{"formula": "ZrTi₂Mo₂N₅", "sg": "#166", "xc": "r2SCAN", "volume [Å^3/atom]": 10.1}